formula & space group & theory & result \\
\hline
triclinic C$_{11}$H$_{14}$N$_{4}$O$_{7}$ & P-1, #2 & r²SCAN+rVV10 & 2p orbital population per N atom (occupied states) 2.3; centre of gravity of the occupied N 2p states with respect to the top of the valence band -7.64 eV \\
monoclinic Al$_{8}$CrZn$_{2}$ & C2/m, #12 & r²SCAN & μ$_{0M}$ 0.18 T; spin polarization at the Fermi level -1 % \\
trigonal AgNpO$_{6}$Ti & P-31c, #163 & r²SCAN shifted to the HSE06 gap & n$_{o}$(589 nm) 3.28; refractive index at 589 nm for light polarized along c 2.98 \\
monoclinic MnSe$_{4}$Ta & C2/m, #12 & r²SCAN+rVV10 & electronic density of states N(E$_{F}$) with SO coupling 0.30 per eV per atom \\